tetragonal AlGa$_3$In$_4$As$_8$ [P$\bar{4}$m2, tetragonal] | MACE-MPA-0 (machine-learned potential) | cell volume per atom: 26.7 Å³/atom
orthorhombic PtCo$_3$Fe$_3$Mn [Pmm2, orthorhombic], biaxial ε$_∥$ = +1.6%, (010) plane | MACE-MPA-0 (machine-learned potential) | cell volume per atom: 12.5 Å³/atom